Computed values

Q: What does r2SCAN+DMFT at 600 K with a fixed double counting, paramagnetic, with an assumed rate for phonons give for IrMg₂O₆Ru in R3 (double counting: fixed, bands: r2scan, kelvin: 600)?
A: The DMFT resistivity in the paramagnetic state at 600 K is 230 micro-ohm cm and the S(600 K) from paramagnetic DMFT is 17 uV/K.

Task: estimate the r2SCAN+DMFT at 600 K, paramagnetic, with an assumed rate for phonons result for LaO₄SrTi in I4mm (double counting: following, bands: r2scan, kelvin: 600) (remark: with mostly assumed scattering).
Answer: DMFT resistivity in the paramagnetic state at 600 K 179 micro-ohm cm

Task: estimate the r2SCAN+DMFT at 600 K with a fixed double counting, paramagnetic, with an assumed rate for phonons result for V3O4 in Fd-3m (double counting: fixed, bands: r2scan, kelvin: 600).
Answer: DMFT resistivity in the paramagnetic state at 600 K 687 micro-ohm cm and S(600 K) from paramagnetic DMFT 57 uV/K

Q: What does r2SCAN+DMFT at 600 K with U = 10 eV and J = 1.09 eV, paramagnetic, with an assumed rate for phonons give for LaNiO₄Sr in I4mm (u: 10.0, j: 1.09, double counting: following, bands: r2scan, kelvin: 600)?
A: The DMFT resistivity in the paramagnetic state at 600 K is 268 micro-ohm cm.